DFT results

According to r2SCAN+rVV10, RuFeSrO₆ in P312 (remark: doubtful: it includes the strain energy of another functional's geometry) has a formation energy referenced to the P3̄1m phases of SrRu₂O₆ and SrFe₂O₆ of -12.49 meV atom⁻¹.